Simulation summary

| formula | case | functional | remark | ΔE_B(Zn 1s, initial state) with respect to the pristine-film Zn average [eV] | initial-state Zn 1s core-level shift (CLS) from the same atom's binding energy in the pristine structure [eV] |
|---|---|---|---|---|---|
| a-InGaZnO (In:Ga:Zn = 1:1:2) | Zn atom (bonded to 4 O and 1 H; to 4 O without the defect; 2.09 Å from the defect) at interstitial H (charge -1; as H on metal; nearest metals Ga at 1.6 Å, Zn at 2.1 Å, Zn at 3.0 Å, In at 3.2 Å and Zn at 3.3 Å) | r2SCAN | not checked against measurements; a learned potential made the glass; usually not the lowest form at this charge; includes a lasting rearrangement of the glass; without the cell's charged background, about 0.2 eV higher per unit of positive charge; with the core hole its sign may differ | 0.32 | 0.40 |
| glassy InGaZnO₄ | Zn atom (bonded to 4 O; 2.94 Å from the defect) at interstitial H (charge -1; as a hydroxyl; nearest metals Zn at 2.3 Å, Ga at 2.3 Å, Ga at 2.5 Å, Ga at 2.6 Å and Zn at 2.9 Å) | r2SCAN | not checked against measurements; a learned potential made the glass; it may ionize in a larger cell; metals trap two of the electrons, and in HSE06 such forms are almost never as stable as charge +1; without the cell's charged background, about 0.2 eV higher per unit of positive charge; with the core hole its sign may differ | -0.59 | -0.09 |
| a-InGaZnO (In:Ga:Zn = 1:3:6) | Zn atom (bonded to 4 O; 3.84 Å from the defect) at interstitial H (charge -1; as a hydroxyl; nearest metals Zn at 2.3 Å, Zn at 2.4 Å, Ga at 2.4 Å, Zn at 2.7 Å and Zn at 2.9 Å) | r2SCAN | not checked against measurements; a learned potential made the glass; metals trap two of the electrons, and in HSE06 such forms are almost never as stable as charge +1; without the cell's charged background, about 0.2 eV higher per unit of positive charge; with the core hole its sign may differ | 0.01 | -0.04 |